Simulation summary

CsMg2GaSe4 (I-42m)
functional: r²SCAN
remark: without LO-TO splitting
highest-frequency Γ mode without LO–TO splitting: 251 cm-1

WRuIr2 (Cmcm)
functional: PBEsol
Θ_D (elastic): 465.6 K